First-principles data

According to DFT-PBE, Mg2AsCl (R3m) has a volume per atom of 27.5 Å³/atom.